According to HSE06, a •N≡Ga3 dangling bond with an added F, near the interface of HfO2 on GaN(0001) (distance from interface 2 1.2 Å, within GaN, (000-1) N-face in contact with HfO2) (remark: one site in one model; the site was built around H, so may be tight; a lower structure may be missing; the passivant doesn't stay bonded at the defect; the defect moves or rebonds away from this site; its depth differs with its charge; not checked against measurements) has a binding energy (positive if bound) relative to interstitial F 5.1 Å into the GaN (Fermi level at mid-gap of GaN) of 2.49 eV and a binding energy (positive if bound) relative to interstitial F 5.1 Å into the GaN (Fermi level at the CBM of GaN) of 2.49 eV. According to r²SCAN, a •N≡Ga3 dangling bond with an added F, near the interface of Al2O3 on GaN(0001) (distance from interface 2 1.2 Å, within GaN, (000-1) N-face in contact with Al2O3) (remark: one site in one model; the site was built around H, so may be tight; a lower structure may be missing; not checked against measurements) has a binding energy (positive if bound) relative to interstitial F 5.1 Å into the GaN (Fermi level at the VBM of GaN) of 2.80 eV.